First-principles data

Task: estimate the r2SCAN+rVV10 result for the band of the torsion of OH bonded to Al (mixed with the torsion of OH2 bonded to Al; one mode per cell) on AlN(0001) with three OH and one H₂O per four surface Al atoms (one adsorbate on each) (in-plane cell area of 1.0 nm²) (remark: not checked against measurements; the slab has an unscreened polarization field; noisy force constants).
Answer: infrared intensity (per cell, field normal to the surface) 1.7 km/mol